DFT results

| Compound | Symmetry | Theory | Remark | Result |
|---|---|---|---|---|
| ZrNb2N | P4/nmm, No. 129 | GGA-PBEsol | without LO-TO splitting | top optical phonon 558 cm-1 |
| ordered In0.5Al0.5Sb | I-42d, No. 122 | GGA-PBEsol | - | energy relative to the P-4m2 structure -9.99 meV/atom |